We ran r²SCAN on an O vacancy (charge +1; the missing O was bonded to 2 In, 1 Ga and 1 Zn; nearest metals Zn at 2.2 Å, In at 2.3 Å, In at 2.3 Å, Ga at 2.5 Å and Zn at 3.3 Å) in a-InGaZnO₄ (remark: not checked against measurements; a learned potential made the glass; the structure isn't a minimum in HSE06; it may ionize in a larger cell; this form is never the stable one in HSE06) and found that its root-mean-square width of the entire electron spin resonance spectrum arising from indium, gallium and hydrogen hyperfine interactions is 476.4 mT, its residual In, Ga and H hyperfine-induced ESR width without the dominant nucleus (SD of the full spectrum about its centre) is 20.1 mT and its normalized participation ratio of the spin density (~170-atom cell) is 0.043.